Computed values

rhombohedral Ca$_{2}$MnBr$_{6}$ [R-3, no. 148] | vdW-DF-C09 | net moment 0.6 μB per atom
tetragonal Ba$_{5}$AuZn$_{4}$ [P4/mmm, no. 123], uniaxially strained by +1.5% along [100], zero transverse strain | DFT-r2SCAN | mean distance to the nearest neighbour 3.516 Å | shortest distance from Au to its first shell of neighbours 3.484 Å | longest distance from Au to its first shell of neighbours 3.484 Å